First-principles data

Crystal	Case	Theory	Remark	Result
gaseous WCl(OH)	name: chloro(hydroxo)tungsten	PBE0-D3(BJ)//ωB97X-D3(BJ)	not checked against measurements	vertical electron detachment energy of the anion 1.42 eV
gaseous InMe3(PMe3)	name: trimethyl(trimethylphosphine)indium	ωB97M-V//ωB97X-D3(BJ)	not checked against measurements; the ion is at best metastable	vertical photodetachment energy of the anion (loosely associated fragments) 1.13 eV